| crystal | symmetry | system | theory | remark | result |
|---|---|---|---|---|---|
| Ga4Se3S | P-6m2 | neutral Ga-on-Se antisite (site 3 of 3), 48-atom cell, from the pure elements | LDA | doubtful: it includes the strain energy of another functional's geometry | formation energy 3.06 eV |
| Cr3Pd2 | - | (110) film, about 8 Å thick | optPBE-vdW | - | work function 4.98 eV |